aluminum nitride, interstitial hydrogen atom, charge state -1, free-carrier scattering neglected, directionally averaged by r2SCAN + T-matrix and Boltzmann transport (remark: this method missed its lab check on dopants that give free carriers; the defect's scattering is probably a little low) → critical defect concentration for a 10% drop in κL at room temperature 3.4e+19 cm^-3, critical defect concentration for a 50% drop in κL at room temperature 4.7e+20 cm^-3
tetragonal LaAg2Si2 (No. 139), at the r2SCAN equilibrium geometry by HSE06 hybrid DFT → (ρ₀λ)_a, constant mean free path 21.6 ×10⁻¹⁶ Ω m², ρλ along the c axis at constant λ 19.6 ×10⁻¹⁶ Ω m², product of bulk resistivity and electron mean free path ρ0λ (constant λ, conductivity averaged over directions) 20.8 ×10⁻¹⁶ Ω m²
clean InP(110), reacted Cl2 (split into Cl (on In) and Cl (on P)), surface coverage 0.68 nm⁻² by r2SCAN on r2SCAN+rVV10 geometries (remark: other products may be lower) → adsorbate-induced vacuum level shift relative to the adsorbate-free surface 0.42 eV
monoclinic ZrO2(-111) ALD starting surface with 4.5 bridging hydroxyls (OH) per nm², reaction O-Zr(C5H5)(NMe2)2* + H2O → O-Zr(C5H5)(NMe2)(OH)* + HNMe2 (co-reactant's ligand exchange; following O-H* + ZrCp(NMe2)3 → O-Zr(C5H5)(NMe2)2* + HNMe2; the grafted Zr is bonded to two O of the surface), lateral cell area of 1.33 nm² by RPBE//r2SCAN+rVV10 (remark: not checked against measurements; includes a rearrangement after desorption) → ΔE_des of the gaseous product -1.80 eV
gas-phase dissociative ionization e⁻ + SeMe(NHMe) → Se(NHMe) + CH3⁺ + 2 e⁻ by ωB97M-V//ωB97X-D3(BJ) (remark: not checked against measurements) → 0 K thermochemical limit for the reaction 12.00 eV
the reaction Al(N(CH3)2)(acac)* → Al(acac)* + N(CH3)2* on Al-terminated θ-CuAl2(001), acac: acetylacetonate by harmonic transition-state theory on RPBE//rev-vdW-DF2 → base-10 logarithm of the forward reaction rate constant in s⁻¹ at 200 °C 0.7, base-10 logarithm of the forward reaction rate constant in s⁻¹ at 300 °C 2.9, base-10 logarithm of the forward reaction rate constant in s⁻¹ at 400 °C 4.4
rock salt scandium bismuthide, at the r2SCAN equilibrium geometry by r2SCAN + SOC (remark: without dispersion, so weakly bound layers or chains may lie too far apart) → ρ₀λ figure of merit in the constant-mean-free-path approximation 46.8 ×10⁻¹⁶ Ω m²
CH3CC(O)CCHCHC* → CH2CC(O)CCHCHC* + H* on Ir(111) by r2SCAN+rVV10//rev-vdW-DF2 (remark: the same calculation in rev-vdW-DF2 missed its lab check) → Ea from the adsorbed reactant 0.40 eV
reaction Ru(MeCp)2(g) + CH3CH(CH3)OH(g) → Ru(s) + CH3C(CH3)O(g) + 4 CH3CCH(g) by r2SCAN+rVV10//rev-vdW-DF2 (remark: this method missed its lab check, putting depositions too far uphill) → electronic reaction energy ΔEr 7.65 eV, ΔG_rxn (200 °C, each gas at 1 bar) 4.38 eV, ΔG_rxn (300 °C, each gas at 1 bar) 3.78 eV, ΔG_rxn (400 °C, each gas at 1 bar) 3.18 eV
amorphous In-Ga-Zn-O (In:Ga:Zn = 1:3:6), Zn atom (bonded to 4 O at 1.91 to 2.11 Å), quenched structure 2, no defects by r2SCAN meta-GGA (remark: such values missed their lab check; a learned potential made the glass; the sign means little, as η is near 1) → ⁶⁷Zn quadrupole coupling constant (C_Q) 18.4 MHz, asymmetry parameter of the nuclear quadrupole interaction 0.98
SiH4 adsorbed on hydroxylated α-Al2O3(0001), with 5.1 terminal OH and 5.1 bridging OH per nm², coverage 0.73 per nm², intact by r2SCAN+rVV10 → minimum nonbonded Si(ads)···O(surf) distance 3.05 angstrom, largest Si-H bond length change upon adsorption 0.007 angstrom
clean Si(001)-2×1 with rebonded SB steps, reaction AsH3(g) → AsH2* + H* (dissociative adsorption) at two neighbouring rebonded atoms at a step's foot (bare Si and bare Si), 4.73 nm² cell by r2SCAN+rVV10 (remark: this method missed its lab check on barriers; a structure isn't fully relaxed; the steps were kept buckled, though a level form with spins is lower in some methods) → backward reaction barrier 2.33 eV
D022 vanadium trialuminide (No. 139) by rev-vdW-DF2 → minimum Al-Al distance 2.655 angstrom, d_min(Al-V) 2.655 angstrom
reaction of surface-bound Mo(NH)I3 with one hydrogen adatom that leaves Mo(NH)I2 and HI adsorbed on the Mo/N-terminated (001) face of beta-phase Mo2N by harmonic transition-state theory on rev-vdW-DF2 (remark: this method missed its lab check on barriers; the program warned about an electronic state; close to its periodic image, so may depend on the cell's size; only an estimate, as no saddle converged) → log₁₀(k1/s⁻¹), forward step, per site with θ = 1 for each adsorbed reactant, T = 200 °C -13.4, log₁₀(k1/s⁻¹), forward step, per site with θ = 1 for each adsorbed reactant, T = 300 °C -8.8, log₁₀(k1/s⁻¹), forward step, per site with θ = 1 for each adsorbed reactant, T = 400 °C -5.5, lg(k_rev/s⁻¹) at 300 °C, site-normalised, unit coverages 6.0
gas-phase EI fragmentation OsO2Cl + e⁻ → [OsO2]⁺ + Cl + 2e⁻ by B2GP-PLYP-D3(BJ)//ωB97X-D3(BJ) (remark: not checked against measurements) → 0 K thermochemical limit for the reaction 13.97 eV
alpha-quartz SiO2 (P3221), Au on Si's site, charge 0, spin 1/2, about C1 symmetry, nucleus: Si with 4 O at 1.60 to 1.65 Å, 1.65 Å from the atom with the most spin by HSE06 hybrid DFT (remark: the isotropic part lacks core polarization) → smallest-magnitude principal value of the ²⁹Si hyperfine tensor 14.4 MHz, ²⁹Si principal hyperfine coupling constant (intermediate in magnitude) 15.6 MHz, ²⁹Si A-tensor eigenvalue of greatest magnitude 15.9 MHz
slab model of the orthorhombic Pca21 HfO2 (100) surface (free-standing, 5 cation layers), polar axis [001], no adsorbates by r2SCAN+rVV10 (remark: not checked against measurements) → ratio of mid-film to bulk polar displacement along the bulk polar direction 79 %, absolute in-plane polar displacement of the cations with respect to the anions at mid-film 0.226 angstrom, absolute value of the out-of-plane polar displacement u_OOP (cations relative to anions, slab centre) 0.000 angstrom
the reaction CHNH2* → CNH2* + H* on Si-terminated CoSi2(111) by r2SCAN+rVV10//rev-vdW-DF2 (remark: the same calculation in rev-vdW-DF2 missed its lab check) → Ea from the adsorbed reactant 0.85 eV
hexagonal molybdenum phosphide (No. 187), substrate-free layer, 1.11 nm thick, parallel to the (0001) plane, 7 atomic layers thick, Mo-terminated top and bottom, top side covered with 5.5 ordered N adatoms per nm², current in the [11-20] direction at 300 K by PBEsol + non-self-consistent spin-orbit coupling on rescaled r2SCAN geometries (remark: not checked against measurements) → width-normalized ballistic conductance 6.61 G₀/nm, Sharvin conductance per unit cross section GSh/A 0.463 ×10¹⁵ S/m², ratio of ballistic conductance per cross-sectional area to that of the bulk 0.738, electrical conductivity normalized to the bulk value for the same constant relaxation time 0.305, ballistic conductance normalised by that of the bare film for the same transport direction 0.687
Ta_2 on clean tetragonal W2N(001) (β-Mo2N structure), lowest-energy flat-lying configuration by DFT (PBEsol) (remark: the surface is metastable, as it has a lower form) → shortest intracluster Ta–Ta distance 2.71 angstrom, min. distance to a surface nitrogen atom 2.00 angstrom, Bader charge transfer from the cluster to the support (positive when the cluster loses electrons) 0.75 e, net spin magnetisation of the cluster by Hirshfeld partitioning 0.0 Bohr magnetons, adhesion energy from a single-point free-cluster reference at the supported geometry (positive if bound) 11.63 eV
a-InGaZnO4 (cooling rate 270 K/ps), O atom (bonded to 1 In and 2 Ga; 3.40 Å from the defect) at an O vacancy holding one H (charge -1; as H on metal; the missing O was bonded to 1 In, 1 Ga and 2 Zn; nearest metals Ga at 1.9 Å, Zn at 2.1 Å, In at 2.3 Å, Ga at 2.4 Å and Zn at 2.5 Å) by HSE06 on r2SCAN geometries (remark: such values missed their lab check; a learned potential made the glass; metals trap two of the electrons, and in HSE06 such forms are almost never as stable as charge +1) → ¹⁷O quadrupolar coupling constant C_Q 4.85 MHz
GaN(0001) after 3.8 HCl per nm² adsorb on a surface having three Ga–OH and one Ga–H2O per four top-layer Ga atoms, A = 1.05 nm² per surface cell by r2SCAN+rVV10 (remark: a rebuilt layer, which a real surface needn't reach; the polar slab has an unscreened field; the starting surface has a lower form) → back bonds broken per computational cell 3
amorphous In-Ga-Zn-O (In:Ga:Zn = 1:3:2), 14 non-hydroxyl O atoms (those within 4 Å of the defect) at interstitial H (charge +1; as a hydroxyl; nearest metals Ga at 2.5 Å, In at 2.6 Å, Zn at 2.7 Å, Ga at 2.9 Å and Ga at 3.3 Å) by r2SCAN meta-GGA (remark: not checked against measurements; a learned potential made the glass; without the cell's charged background, about 0.2 eV higher per unit of positive charge) → mean initial-state chemical shift in O 1s binding energy with respect to the same sites in the defect-free host 0.15 eV
atomic Cl adsorbed on Si-terminated HfSi(210) (axes b < c < a) by rev-vdW-DF2 (remark: this method missed its lab check) → adsorption energy E_ads (negative = bound) -4.04 eV, formation energy relative to HCl(g) and H2(g) -1.76 eV
wurtzite AlN with Ca on 8.33% of the cation sites and O on 8.33% of the anion sites, stress-free, Al44Ca4N44O4 SQS supercell, one configuration by HSE06 hybrid DFT (remark: the same calculation in r2SCAN+rVV10 missed its lab check) → square of the thickness-mode electromechanical coupling factor kt 9.2 %
gas-phase reaction CH3C(O)OH + SiH(OSiH3)3 → H2 + Si(OSiH3)3(OC(O)(CH3)), second reactant: a molecular model of a hydride; surface modeled: silica by PBE0-D3(BJ)//ωB97X-D3(BJ) (remark: not checked against measurements) → enthalpy of activation at 298 K (singlet pathway, from separated reactants) 67.1 kJ mol⁻¹
O3 adsorbed on bare Si0.5Ge0.5(100), with buckled dimers (p(2×2)), coverage 0.82 per nm², reacted: split into 3 × O (on Si), 2 O-O bonds opened by RPBE-D3//r2SCAN+rVV10 (remark: the same calculation in r2SCAN+rVV10 missed its lab check; one random arrangement of the alloy; other products may be lower) → reaction energy for chemisorption from the gas, with reaction at the surface (negative = exothermic) -11.16 eV
polar Pca2₁ phase of Hf0.75Zr0.25O2 with 12.5 cat.% Al and compensating vacancies on 3.12% of O sites, stress-free, Hf21Zr7Al4O62 SQS supercell, one configuration by r2SCAN+rVV10 → mean static dielectric constant at fixed strain 24.4, static dielectric constant for E ∥ a (long axis), clamped cell 19.1, clamped static relative permittivity along b 24.6, static dielectric tensor component ε33 at fixed strain, with 3 along the polar axis c 29.4
amorphous oxide of In and Ga in the atomic ratio 1:1, O atom (neighbours Ga at 1.80 Å (which has 4 O), In at 2.14 Å (6 O), In at 2.22 Å (6 O)), defect-free quenched configuration #4, spectral broadening 1 eV, measured ZnO peak used as the energy calibration standard by r2SCAN with a full core hole (remark: not checked against measurements; a learned potential made the glass) → O K-edge absorption cross section at the 1st of 4 peaks 1.05 Mb, O K-edge XANES peak height (absolute cross section, 2nd of 4 peaks) 0.80 Mb, oxygen K-edge X-ray absorption cross section at peak 3 of 4 0.68 Mb, O K-edge absorption cross section at the 4th of 4 peaks 0.44 Mb
amorphous oxide of In and Zn in the atomic ratio 1:3, Zn atom (bonded to 4 O; 3.72 Å from the defect) at an O vacancy (charge 0; the missing O was bonded to 2 In and 2 Zn; nearest metals Zn at 1.6 Å, Zn at 1.8 Å, In at 1.9 Å, In at 2.8 Å and Zn at 2.9 Å) by r2SCAN meta-GGA (remark: not checked against measurements; a learned potential made the glass; with the core hole its sign may differ) → initial-state ΔBE(Zn 1s) vs. the Zn mean in the defect-free film 0.35 eV, Zn 1s BE shift (initial state only, same atom, defective minus pristine) 0.04 eV
amorphous In-Ga-Zn-O (In:Ga:Zn = 5:1:6), In atom (bonded to 6 O; 2.50 Å from the defect) at interstitial H (charge +1; as a hydroxyl; nearest metals Zn at 2.3 Å, In at 2.4 Å, In at 2.5 Å, Zn at 2.6 Å and In at 3.0 Å) by r2SCAN meta-GGA (remark: not checked against measurements; a learned potential made the glass; without the cell's charged background, about 0.2 eV higher per unit of positive charge; with the core hole its sign may differ) → initial-state ΔBE(In 1s) vs. the In mean in the defect-free film -0.05 eV, In 1s BE shift (initial state only, same atom, defective minus pristine) 0.35 eV
monoclinic gallium oxide, interstitial carbon atom, charge +3, spin 1/2, about Cs symmetry, nucleus: Ga with 6 O at 1.92 to 2.10 Å, 4.59 Å from the atom with the most spin by PBEsol on HSE06 geometries (remark: this charge is never the stable one) → CQ(⁶⁹Ga) 14.0 MHz, spin density integrated over the atom's Voronoi cell 0.003 electrons